Simulation summary

- Sb2SiTi6 [No. 189]: r2SCAN ρλ product along the least favorable axis 49.0 ×10⁻¹⁶ Ω m²
- Tl3Cu2ZnF9 [P-3m1]: HSE06 computed direct band gap 2.52 eV
- YNbRh2Sb2 [Pmn21]: r2SCAN ∂E_g/∂p -0.8 meV/GPa, computed band gap volume deformation potential 0.11 eV, computed a_V (lowest direct gap) -0.97 eV, bulk modulus of elasticity 129 GPa
- Ca3Co3(AsO4)4 [P21/c]: r2SCAN+U atomic volume 13.4 A^3/atom